We ran GGA-PBEsol on CaGe (Cmcm, #63) and found that its compression modulus is 51 GPa.
When AlSiZr2 (Amm2, #38) is calculated with r2SCAN+rVV10, the compression modulus is 131 GPa.
When Mn3RhPd2 (C2/m) is calculated with r²SCAN, the compression modulus is 149 GPa.
We ran r2SCAN+rVV10 on K2Mg3Te4 (Cm, #8) and found that its compression modulus is 18 GPa.
We ran r²SCAN on C2Mo2V (R-3m, #166) and found that its compression modulus is 293 GPa.
We ran r²SCAN on CoIr2MgSb3TaV (Cm, #8) and found that its compression modulus is 156 GPa.
When Cs2Nd3Te6Tl (C2/m, #12) is calculated with r2SCAN+rVV10, the compression modulus is 31 GPa.
We ran r²SCAN on ordered K0.5Na0.5InO2 (R-3m, #166) and found that its compression modulus is 103 GPa.
When CdInO8Sc4 (F-43m, #216) is calculated with r²SCAN, the compression modulus is 148 GPa.
We ran r2SCAN+rVV10 on AgAuHg (Ama2, #40) and found that its compression modulus is 110 GPa.
We ran r²SCAN on YTc2Ge2 (I4/mmm) and found that its compression modulus is 138 GPa.
We ran r2SCAN+U on AcO4V (P2_1/c, #14) and found that its compression modulus is 98 GPa.
When Mg2Zn (Pnnm, #58) is calculated with r²SCAN, the compression modulus is 46 GPa.
When Ag3Mn (Imma, #74) is calculated with r²SCAN, the compression modulus is 100 GPa.
We ran r2SCAN+U on alpha-copper niobate and found that its compression modulus is 126 GPa.
When Dy2O2S (dysprosium oxysulfide) (P-3m1, #164) is calculated with r²SCAN, the compression modulus is 132 GPa.
When NaCu3Hf2O6 (P63/mcm) is calculated with r2SCAN+U, the compression modulus is 105 GPa.
We ran r²SCAN on Cs2LiCu5Se6 (P42/nnm) and found that its compression modulus is 51 GPa.
When La2LiLu5Pd4 (P4/mmm, #123) is calculated with r²SCAN, the compression modulus is 52 GPa.
We ran r²SCAN on Mg2MoO4 (Fd-3m) and found that its compression modulus is 163 GPa.
When CuGdLaO6Ti (P2_1, #4) is calculated with r2SCAN+U, the compression modulus is 143 GPa.
We ran r²SCAN on Ba2O6VY (Fm-3m, #225) and found that its compression modulus is 152 GPa.
When Cs6MnHfO6 (P21) is calculated with r2SCAN+U, the compression modulus is 31 GPa.
We ran r²SCAN on BaGa2N2Na2O2 (P4_2/m, #84) and found that its compression modulus is 92 GPa.